Calculated properties

According to transition-state theory on r²SCAN+rVV10, the reaction O-[C3H9Si]* + HfCpCl3 → O-Hf(C5H5)Cl2* + [C3H9Si]Cl (HfCpCl3 = trichloro(cyclopentadienyl)hafnium) at a full inhibitor layer of (dimethylamino)trimethylsilane (bound by SiMe3(NMe2) + H* → SiC3H9* + C2H7N; 2.8 per nm²) on amorphous SiO2 with 4.1 OH per nm² (1.45 nm² cell, gas at 10 Pa) (remark: not checked against measurements; one patch of a glass that a learned potential made; the slab has a lower form; with estimated vibrations) has a log10(r_net / s⁻¹) per site at 150 °C, competing reactions neglected of -19.7, a log10(r_net / s⁻¹) per site at 250 °C, competing reactions neglected of -16.4 and a log10(r_net / s⁻¹) per site at 350 °C, competing reactions neglected of -14.1.